First-principles data

| compound | symmetry | case | functional | lowest zone-center optical phonon frequency (negative if imaginary) [1/cm] |
|---|---|---|---|---|
| Y2Sc2GaN5 | I4/mmm, no. 139 | - | PET-OMAD-S (machine-learned potential) | -186.4 |
| ScBi2BO6 | R3, no. 146 | - | PET-OMat-S (machine-learned potential) | 86.71 |
| PtAu7 | Fm-3m, no. 225 | - | DFT (LDA) | 59.27 |
| ordered RuGe0.5Si0.5 | P2_1, no. 4 | (001)-plane biaxial strain: +1% | DFT-PBEsol | 133.4 |